Simulation summary

| compound | space group | functional | calculated lowest direct bandgap [eV] |
|---|---|---|---|
| BaAgSb | P-6m2 | r2SCAN+D3(BJ) | 0.563 |